{"compound": "glassy Ga2O3", "system": "O atom (bonded to 3 Ga; 2.91 Å from the defect) at an O vacancy holding two H (charge +2; as one H on metal and a hydroxyl; the missing O was bonded to 3 Ga; nearest metals Ga at 1.7 Å, Ga at 2.1 Å, Ga at 2.9 Å, Ga at 3.3 Å and Ga at 3.4 Å)", "method": "DFT (r2SCAN)", "remark": "not checked against measurements; a learned potential made the glass; without the cell's charged background, about 0.2 eV higher per unit of positive charge; with the core hole its sign may differ", "O 1s binding energy shift in the initial-state approximation, relative to the O mean in the pristine film [eV]": 0.37, "initial-state ΔBE(O 1s) vs. the same atom without the defect [eV]": 0.18}
{"compound": "a-GaZnO (Ga:Zn = 1:2)", "system": "O atom (bonded to 1 Ga and 3 Zn; 3.78 Å from the defect) at an O vacancy holding two H (charge +2; as one H on metal and a hydroxyl; the missing O was bonded to 2 Ga and 1 Zn; nearest metals Ga at 1.9 Å, Ga at 1.9 Å, Ga at 2.9 Å, Zn at 3.0 Å and Zn at 3.3 Å)", "method": "DFT (r2SCAN)", "remark": "not checked against measurements; a learned potential made the glass; without the cell's charged background, about 0.2 eV higher per unit of positive charge; with the core hole its sign may differ", "O 1s binding energy shift in the initial-state approximation, relative to the O mean in the pristine film [eV]": 0.19, "initial-state ΔBE(O 1s) vs. the same atom without the defect [eV]": -0.24}
{"compound": "amorphous In-Zn oxide (In:Zn = 1:2)", "system": "O atom (bonded to 2 In and 2 Zn; 2.76 Å from the defect) at an O vacancy with two H 4.3 Å away (charge 0; as two H on metals; the missing O was bonded to 4 In; the metals nearest to the vacant site are In at 2.2 Å, In at 2.7 Å, In at 2.7 Å, In at 2.9 Å and Zn at 3.0 Å)", "method": "DFT (r2SCAN)", "remark": "not checked against measurements; a learned potential made the glass; includes a lasting rearrangement of the glass; with the core hole its sign may differ", "O 1s binding energy shift in the initial-state approximation, relative to the O mean in the pristine film [eV]": -0.07, "initial-state ΔBE(O 1s) vs. the same atom without the defect [eV]": -0.16}
{"compound": "InGaZnO4 quenched into the amorphous state at 270 K ps⁻¹", "system": "O atom (bonded to 4 Zn; 3.09 Å from the defect) at an O vacancy with one H 4.0 Å away (charge +1; as H on metal; the missing O was bonded to 1 In and 2 Zn; the metals nearest to the vacant site are Zn at 1.8 Å, In at 2.2 Å, Zn at 2.3 Å, In at 2.8 Å and Ga at 3.1 Å)", "method": "DFT (r2SCAN)", "remark": "not checked against measurements; a learned potential made the glass; includes a lasting rearrangement of the glass; without the cell's charged background, about 0.2 eV higher per unit of positive charge; with the core hole its sign may differ", "O 1s binding energy shift in the initial-state approximation, relative to the O mean in the pristine film [eV]": 0.10, "initial-state ΔBE(O 1s) vs. the same atom without the defect [eV]": -0.34}